Simulation summary

Crystal; Space group; Method; Bulk modulus [GPa]
TaNiTi2; P4/mmm; HISS; 178